First-principles data

At the PET-OMat-S (machine-learned potential) level, Ag shows a relative energy vs. the R-3m polymorph of 0.07 meV per atom.
According to SevenNet-l3i5 (machine-learned potential), rhombohedral PbSiC2 (R3m) has a Hill-averaged shear modulus GH of 72.61 GPa, a Hill-averaged Young's modulus of 180.0 GPa, an elastic modulus C11 of 208.7 GPa, an elastic modulus C12 of 40.72 GPa, an elastic modulus C13 of 64.92 GPa and an elastic modulus C33 of 299.5 GPa.